First-principles data

According to DFT (r2SCAN), InGa4As3P2 (#160) has a calculated minimum direct band gap of 0.630 eV.
According to hybrid DFT (HSE06), MgCu2TiTe4 (#121) has a calculated minimum direct band gap of 1.508 eV and a direction-averaged hole mass m_h (harmonic mean) of 1.622 mₑ.
According to r2SCAN+rVV10, PbSnSe2 (Amm2) (+2% uniaxial strain along [010], other dimensions held) has a calculated minimum direct band gap of 0.852 eV.
According to DFT (r2SCAN), SiH4 (#217) (at 1 GPa) has a calculated minimum direct band gap of 7.166 eV.
According to r2SCAN+SOC, Y3Ga2Al2N7 (#160) has a calculated minimum direct band gap of 1.295 eV.
At the hybrid DFT (HSE06) level, Sb4N6Se (Pnnm) shows a calculated minimum direct band gap of 1.178 eV, a Voigt–Reuss–Hill shear modulus of 19.06 GPa, a Young's modulus (Voigt–Reuss–Hill average) of 49.05 GPa, a Poisson's ratio (Hill) of 0.287, a polycrystalline longitudinal sound velocity of 3.743 km s⁻¹ and a S-wave velocity of the polycrystalline material of 2.047 km s⁻¹.
At the HSE06+D3(BJ) level, C26H20N2O4Te4 (C2/c) shows a calculated minimum direct band gap of 1.401 eV.
At the HISS level, C14H24Si2 (C2/m) (at 1 GPa) shows a calculated minimum direct band gap of 6.040 eV and a direction-averaged hole mass m_h (harmonic mean) of 2.484 mₑ.
Measurements on unstrained Mg2GeSe4 (orthorhombic, Pnma) find a band gap of 2.02 eV (single crystal). According to hybrid DFT (HSE06), Mg2GeSe4 (#227) (+0.75% biaxial strain in the (001) plane) has a calculated minimum direct band gap of 0.193 eV, an E_strained − E_unstrained of 0.539 meV/atom and a mean in-plane normal stress in the tension-positive convention of 0.443 GPa.
At the r2SCAN0 level, C2As2F12N2Te4 (#14) (at 1 GPa) shows a calculated minimum direct band gap of 2.940 eV.
According to DFT (PBEsol), MgCdZn2Te4 (Amm2) has a calculated minimum direct band gap of 1.125 eV.
At the LAK level, GaAlSe2 (#140) shows a calculated minimum direct band gap of 0.802 eV.
According to hybrid DFT (HSE06), Ac2SeTeH2 (P-3m1) has a calculated minimum direct band gap of 2.913 eV, a Voigt–Reuss–Hill shear modulus of 42.95 GPa, a Young's modulus (Voigt–Reuss–Hill average) of 105.0 GPa, an elastic modulus C11 of 122.6 GPa, an elastic modulus C12 of 34.36 GPa and an elastic modulus C13 of 37.01 GPa.
At the hybrid DFT (HSE06) level, Ba2UP2O10 (#12) (+0.75% biaxial strain in the (100) plane) shows a calculated minimum direct band gap of 4.373 eV, an E_strained − E_unstrained of 0.423 meV/atom and a mean in-plane normal stress in the tension-positive convention of 0.596 GPa.
According to hybrid DFT (HSE06), SiGe4C3 (#121) has a calculated minimum direct band gap of 1.068 eV.
According to hybrid DFT (HSE06), Ba4CaO5 (#87) has a calculated minimum direct band gap of 3.521 eV and a direction-averaged hole mass m_h (harmonic mean) of 0.914 mₑ.